r²SCAN run on cubic UGe3 (space group Pm-3m) finished: second-order elastic constant C44 = 76.21 GPa, Hill-averaged Poisson ratio = 0.269, longitudinal sound velocity vl (polycrystalline) = 4.402 km s⁻¹, isotropic aggregate VS = 2.474 km s⁻¹, ΘD (elastic) = 311.2 K
vdW-DF-cx run on trigonal W3TiHf2C2 (space group P3m1), +2.25% equibiaxial strain in (0001), other strain components zero finished: density of states within about 0.2 eV of the Fermi energy = 1.007 states/eV per atom
PET-OMat-S (machine-learned potential) run on tetragonal Pt2YGe2 (space group P4/nmm) (remark: doubtful: it relaxed to a cell whose proportions differ from the given one's by over 8%) finished: E_f = -0.88 eV per atom
GGA-PBEsol run on Ag3TiF7 (space group R3m) (remark: doubtful) finished: directionally averaged hole effective mass (harmonic mean) = 3.167 m₀
GGA-PBEsol run on trigonal Nb3TiB2Sn2 (space group P3m1) finished: second-order elastic constant C33 = 261.9 GPa, second-order elastic constant C44 = 119.4 GPa, Hill-averaged Poisson ratio = 0.262, longitudinal sound velocity vl (polycrystalline) = 5.949 km s⁻¹, isotropic aggregate VS = 3.377 km s⁻¹, ΘD (elastic) = 444.6 K
GGA-PBEsol run on W3Pt (space group Pm-3n) finished: density of states within about 0.2 eV of the Fermi energy = 0.897 states/eV per atom
r²SCAN run on Pb3SnS4 (space group Cmmm) finished: mass per unit volume = 6.891 g/cm3, ⟨dNN⟩ = 2.952 Å, cell parameter a = 8.398 Å, lattice parameter b = 11.87 Å, c-axis length = 4.198 Å, average nearest-neighbor distance at the 6-coordinate S site = 2.969 Å
r²SCAN run on orthorhombic AgAlO2 (silver aluminium oxide) (space group Pna2_1), uniaxial [010] strain of +1.5% finished: maximum first-shell bond length around aluminum = 1.765 Å, mean transverse strain ε_trans = -0.603 %
HSE run on hexagonal In4AuPdLa12 (space group P-62m) finished: density of states within about 0.4 eV of the Fermi energy = 1.002 states/eV per atom
HSE06+D3(BJ) run on monoclinic P4SO6 (space group P2_1/c), pressurized to 3 GPa finished: lowest optical-branch frequency at the BZ center (negative for an imaginary mode) = 59.91 cm⁻¹
GGA-PBEsol run on tetragonal ZnLaCa (space group I4mm), uniaxial [100] strain of +0.8% finished: density of states within about 0.2 eV of the Fermi energy = 0.826 states/eV per atom, Fermi-surface average of vF = 2.875 10⁵ m/s, elastic strain energy = 0.272 meV per atom, σ_uniaxial (tensile > 0) = 0.375 GPa
r²SCAN run on tetragonal CoTaSi (space group P4/nmm) finished: density of states within about 0.4 eV of the Fermi energy = 0.558 states/eV per atom, relative energy vs. F-43m ordering = 583.7 meV per atom
r²SCAN run on orthorhombic GaInNAs (space group Pmm2) finished: E_f = -0.17 eV per atom
r²SCAN run on tetragonal NiCo2W (space group P4/mmm) finished: volume = 11.4 Å3/atom
GGA-PBEsol run on orthorhombic Zn2BaSi (space group Pmmn) finished: volume = 21.5 Å3/atom
HISS+SOC run on hexagonal GaNiZr (space group P6_3/mmc) finished: volume = 15.8 Å3/atom
LDA run on rhombohedral Al5Ga3As3Sb5 (space group R3m) (remark: doubtful: it includes the strain energy of another functional's geometry) finished: E_f = -0.22 eV per atom
TM run on orthorhombic PdSiTe (space group Pca2_1), biaxially strained by +2% in the (100) plane (remark: doubtful: the average over energy may be far from the value at the Fermi level itself, and can even change the other way) finished: density of states within about 0.4 eV of the Fermi energy = 0.229 states/eV per atom
r²SCAN run on tetragonal Cu2MgGeSe4 (space group I-4) finished: mass per unit volume = 4.954 g/cm3, ⟨dNN⟩ = 2.427 Å, cell parameter a = 5.646 Å, c-axis length = 11.35 Å, average nearest-neighbor distance at the 4-coordinate Ge site = 2.410 Å
GGA-PBEsol run on rhombohedral Pd3Ir2Fe2 (space group R3m), cell parameters taken from Fe2Co2Pd3 finished: density of states within about 0.2 eV of the Fermi energy = 1.045 states/eV per atom, spin polarization ratio near the Fermi energy = 6.43 %, largest on-site spin moment = 2.457 μB
r²SCAN run on orthorhombic Ba2PbAsBi (space group Cmc2_1) finished: mass per unit volume = 6.497 g/cm3, ⟨dNN⟩ = 3.120 Å, cell parameter a = 4.766 Å, lattice parameter b = 20.55 Å, c-axis length = 7.992 Å, average nearest-neighbor distance at the 2-coordinate Pb site = 2.932 Å
r²SCAN run on hexagonal NiPdBa2Sb2 (space group P-6m2), biaxially strained by +2.4% in the (0001) plane finished: magnetic moment per atom = 0.09 μB per atom
GGA-PBEsol run on trigonal AlGaAs2 (space group P3m1) finished: computed band gap Eg = 0.70 eV
GGA-PBEsol run on tetragonal CuNi2Rh4Co (space group P4mm) finished: density of states within about 0.2 eV of the Fermi energy = 1.531 states/eV per atom, spin polarization ratio near the Fermi energy = 2.66 %, Voigt–Reuss–Hill shear modulus = 111.9 GPa, Hill-averaged Young's modulus = 290.8 GPa, second-order elastic constant C11 = 408.3 GPa, second-order elastic constant C12 = 132.0 GPa